Q: What does r2SCAN+U give for Ni3 O24 P6 Sn2 Ti1 (R3, rhombohedral)?
A: The electron eff. mass (ab plane) is 28 mₑ and the conduction-band effective mass along c is 7.3 mₑ.

Q: What does r2SCAN+U+rVV10 give for Tl2FeCl2F2 (C2/m)?
A: The effective electron mass at 10° to the a direction is 0.32 mₑ, the electron effective mass at 10° from the normal to the ab plane is 0.47 mₑ and the electron effective mass along b is 0.53 mₑ.